- CdMgSe2 in I-42d: r2SCAN+rVV10 volume 27 Å³/atom
- Zr2SeS2 in C2/m: GGA-PBEsol volume 21 Å³/atom
- TiZr2C3 in Immm: r²SCAN volume 12 Å³/atom
- Hf2GeSi3 in C2221: r²SCAN volume 16 Å³/atom
- CuCd4Se5 in I-4m2: r²SCAN volume 27 Å³/atom
- ScGd3O6 in Ia-3: r²SCAN volume 15 Å³/atom
- Pt2Pb2Rb2O7 in P-1: HSE volume 17 Å³/atom
- ZnYAsO in P4/nmm: r2SCAN+rVV10 volume 17 Å³/atom